At the r²SCAN level, ZnSnO3 (Pnma, No. 62) shows an E_form of -1.7 eV/atom.

According to r²SCAN, hilgardite-type Ca2B5O9Br has an E_form of -2.8 eV/atom.

At the r²SCAN level, TiTaRh6 (P4/mmm, No. 123) shows an E_form of -0.7 eV/atom.

According to r²SCAN, Co2Ni3Pt (R-3m, No. 166) has an E_form of 0.0 eV/atom.

According to r²SCAN, K3CuMg2Cl9 (C2/m, No. 12) has an E_form of -1.9 eV/atom.

According to r²SCAN, Ti9Cr4Ni (P63/mmc, No. 194) has an E_form of 0.0 eV/atom.

At the r²SCAN level, Cu2(SO4)3 (R-3, No. 148) shows an E_form of -1.1 eV/atom.

According to r²SCAN, La2ZrIr3Ge4 (P-4m2) has an E_form of -0.9 eV/atom.

At the r²SCAN+U+rVV10 level, CsYFe2Cl8 (P-1) shows an E_form of -1.8 eV/atom.

According to r²SCAN, Y6ScAl2 (C2/m, No. 12) has an E_form of -0.2 eV/atom.

At the r²SCAN+rVV10 level, TlCa2ScBr8 (P2/m, No. 10) shows an E_form of -1.9 eV/atom.

At the r²SCAN+rVV10 level, Rb3Pb2PaSe6 (C2/m, No. 12) shows an E_form of -1.3 eV/atom.